Simulation summary

monoclinic RhCuSb₆ (space group C2/m, No. 12) by r2SCAN+rVV10 → electrons per atom (filled shells, Rh 4d) 8.4, band centre from the Fermi level (filled shells, Rh 4d) -3.18 eV, electrons per atom (filled shells, Cu 3d) 9.7, band centre from the Fermi level (filled shells, Cu 3d) -3.85 eV, electrons per atom (filled shells, Sb 5s) 1.7, band centre from the Fermi level (filled shells, Sb 5s) -9.57 eV
CaNb2Al4 (space group I4/mmm) by DFT-r2SCAN → unscreened plasma energy of free electrons 4.50 eV, least unscreened plasma energy over polarisations 4.02 eV, lowest plasmon 16.18 eV, sunlight absorbed by an opaque piece 43 %, daylight through a 10 nm film 28 %, width of hyperbolic range 0.00 eV
PtCu14Zn (space group Amm2) by DFT-r2SCAN → plasma frequency 5.67 eV, rms Fermi velocity 7.15 ×10⁵ m/s, resistivity times mean free path 12.1 ×10⁻¹⁶ Ω m², lowest plasma frequency 5.09 eV, highest plasma frequency 6.12 eV, resistivity times mean free path along best axis 10.6 ×10⁻¹⁶ Ω m²
C12H8Cl2FeN4 (space group P21/c) by r2SCAN+rVV10 → electron density of states mass 4.6 m_e, effective density of conduction states at 300 K 2.5e+20 per cm³, distance to the next conduction band of its spin 0.00 eV, hole density of states mass 21 m_e, effective density of valence states at 300 K 2.4e+21 per cm³, distance to the next valence band of its spin 0.00 eV